First-principles data

- AlCpI2 adsorbed on Al-terminated Ni2Al3(10-11): detailed balance with unit sticking on RPBE//rev-vdW-DF2 (remark: the same calculation in rev-vdW-DF2 missed its lab check on binding energies; an adsorbate's ring lies on the surface, and has nearly left its metal; some starts fell apart, so it may be short-lived) log10 of the desorption rate constant in s⁻¹ (200 °C) 5.1, log10 of the desorption rate constant in s⁻¹ (300 °C) 7.6, log10 of the desorption rate constant in s⁻¹ (400 °C) 9.2
- HiPr-amd adsorbed on Al/Cu-terminated θ-CuAl2(101), HiPr-amd: N,N'-diisopropylacetamidine: detailed balance with unit sticking on rev-vdW-DF2 (remark: this method missed its lab check on binding energies) log10 of the desorption rate constant in s⁻¹ (200 °C) 4.6, log10 of the desorption rate constant in s⁻¹ (300 °C) 7.0, log10 of the desorption rate constant in s⁻¹ (400 °C) 8.7
- Si2Cl6 on the Sc/Si-terminated ScSi(010) surface (c < a < b setting): detailed balance with unit sticking on rev-vdW-DF2 (remark: this method missed its lab check on binding energies; some starts fell apart, so it may be short-lived) log10 of the desorption rate constant in s⁻¹ (200 °C) -22.9, log10 of the desorption rate constant in s⁻¹ (300 °C) -16.0, log10 of the desorption rate constant in s⁻¹ (400 °C) -11.2
- HCHO adsorbed on Al-terminated NiAl(100): detailed balance with unit sticking on rev-vdW-DF2 (remark: this method missed its lab check on binding energies) log10 of the desorption rate constant in s⁻¹ (200 °C) -10.8, log10 of the desorption rate constant in s⁻¹ (300 °C) -5.9, log10 of the desorption rate constant in s⁻¹ (400 °C) -2.5
- CoI2 adsorbed on the Co/Si-terminated CoSi2(110) surface: detailed balance with unit sticking on RPBE//rev-vdW-DF2 (remark: the same calculation in rev-vdW-DF2 missed its lab check on binding energies) log10 of the desorption rate constant in s⁻¹ (200 °C) -9.1, log10 of the desorption rate constant in s⁻¹ (300 °C) -4.5, log10 of the desorption rate constant in s⁻¹ (400 °C) -1.2
- CO2 adsorbed on the Al/Ru-terminated RuAl(110) surface: detailed balance with unit sticking on rev-vdW-DF2 (remark: this method missed its lab check on binding energies) log10 of the desorption rate constant in s⁻¹ (200 °C) 9.1, log10 of the desorption rate constant in s⁻¹ (300 °C) 10.2, log10 of the desorption rate constant in s⁻¹ (400 °C) 11.0
- Al(CH3O)(CH3)2 adsorbed on Al-terminated D023-ZrAl3(110): detailed balance with unit sticking on rev-vdW-DF2 (remark: this method missed its lab check on binding energies; some starts fell apart, so it may be short-lived) log10 of the desorption rate constant in s⁻¹ (200 °C) -1.2, log10 of the desorption rate constant in s⁻¹ (300 °C) 2.2, log10 of the desorption rate constant in s⁻¹ (400 °C) 4.6
- AlH2(iPr-amd) adsorbed on Co(0001), iPr-amd: N,N'-diisopropylacetamidinate: detailed balance with unit sticking on optB88-vdW//rev-vdW-DF2 (remark: the same calculation in rev-vdW-DF2 missed its lab check on binding energies) log10 of the desorption rate constant in s⁻¹ (300 °C) 0.9
- AlH2(CH3) adsorbed on Al/Cu-terminated η2-CuAl(001) (axes b < c < a): detailed balance with unit sticking on optB88-vdW//rev-vdW-DF2 (remark: the same calculation in rev-vdW-DF2 missed its lab check on binding energies) log10 of the desorption rate constant in s⁻¹ (200 °C) -5.4, log10 of the desorption rate constant in s⁻¹ (300 °C) -1.5, log10 of the desorption rate constant in s⁻¹ (400 °C) 1.3
- Ti(N(CH3)2)2Cl2 adsorbed on Si/Ti-terminated Ti5Si3(0001): detailed balance with unit sticking on RPBE//rev-vdW-DF2 (remark: the same calculation in rev-vdW-DF2 missed its lab check on binding energies) log10 of the desorption rate constant in s⁻¹ (200 °C) 9.3, log10 of the desorption rate constant in s⁻¹ (300 °C) 11.3, log10 of the desorption rate constant in s⁻¹ (400 °C) 12.7
- CH3C(CH3)NH adsorbed on the Hf/N-terminated HfN(100) surface: detailed balance with unit sticking on r2SCAN+rVV10//rev-vdW-DF2 (remark: the same calculation in rev-vdW-DF2 missed its lab check on binding energies) log10 of the desorption rate constant in s⁻¹ (200 °C) -5.8, log10 of the desorption rate constant in s⁻¹ (300 °C) -1.7, log10 of the desorption rate constant in s⁻¹ (400 °C) 1.2
- Rh(100) with adsorbed CH4: detailed balance with unit sticking on rev-vdW-DF2 (remark: this method missed its lab check on binding energies) log10 of the desorption rate constant in s⁻¹ (200 °C) 11.0, log10 of the desorption rate constant in s⁻¹ (300 °C) 11.2, log10 of the desorption rate constant in s⁻¹ (400 °C) 11.2
- CH3I on a tetragonal MoSi2(110) surface terminated by both Mo and Si atoms: detailed balance with unit sticking on rev-vdW-DF2 (remark: this method missed its lab check on binding energies) log10 of the desorption rate constant in s⁻¹ (200 °C) 4.8, log10 of the desorption rate constant in s⁻¹ (300 °C) 6.6, log10 of the desorption rate constant in s⁻¹ (400 °C) 7.8
- adsorbed SiBr3N(CH3)2 on Si–Ti-terminated C54-TiSi2(131) (lattice constants ordered a < b < c): detailed balance with unit sticking on optB88-vdW//rev-vdW-DF2 (remark: the same calculation in rev-vdW-DF2 missed its lab check on binding energies; some starts fell apart, so it may be short-lived) log10 of the desorption rate constant in s⁻¹ (200 °C) 2.7, log10 of the desorption rate constant in s⁻¹ (300 °C) 5.3, log10 of the desorption rate constant in s⁻¹ (400 °C) 7.1
- Pt(111) with adsorbed (CH3)2NNH2: detailed balance with unit sticking on optB88-vdW//rev-vdW-DF2 (remark: the same calculation in rev-vdW-DF2 missed its lab check on binding energies) log10 of the desorption rate constant in s⁻¹ (200 °C) -0.7, log10 of the desorption rate constant in s⁻¹ (300 °C) 2.4, log10 of the desorption rate constant in s⁻¹ (400 °C) 4.5
- Mo(111) with adsorbed BH2I: detailed balance with unit sticking on optB88-vdW//rev-vdW-DF2 (remark: the same calculation in rev-vdW-DF2 missed its lab check on binding energies; some starts fell apart, so it may be short-lived) log10 of the desorption rate constant in s⁻¹ (200 °C) 8.8, log10 of the desorption rate constant in s⁻¹ (300 °C) 9.8, log10 of the desorption rate constant in s⁻¹ (400 °C) 10.5